ordered Ga0.5Al0.5Sb in No. 115, As_Ga, chemically ordered alloy | G0W0@r²SCAN + r²SCAN+rVV10 relaxation energies (remark: spin-orbit coupling matters here, and is left out; not converged with the cell's size; not checked against measurements) | transition level above valence band (+1/0) 0.56 eV
zinc-blende GaAs in F-43m, Si on As's site next to a vacancy of As, in its lowest form at each charge | r2SCAN | transition level above valence band (+2/0) 0.04 eV | pressure coefficient of the transition level's height above the valence band (+2/0) -95 meV/GPa | pressure coefficient of the transition level's depth below the conduction band (+2/0) 205 meV/GPa
tungsten trioxide (WO3) in No. 14, Ce_W | HSE06 (remark: less sure for a partly filled d or f shell; the host's gap is unsure; not checked against measurements) | transition level above valence band (+2/0) 1.15 eV | transition level below conduction band (+2/0) 2.01 eV | transition level above valence band (0/-2) 1.48 eV | transition level below conduction band (0/-2) 1.69 eV
GaAl7N8 in Cm, Br on N's site, an ordered alloy, on the 4b site with 3 Al + 1 Ga neighbours at a mean 1.90 Å | HSE06 (remark: the host's gap may be too narrow) | transition level above valence band (+2/+1) 4.27 eV | transition level below conduction band (+2/+1) 0.96 eV | transition level above valence band (+1/0) 4.55 eV | transition level below conduction band (+1/0) 0.68 eV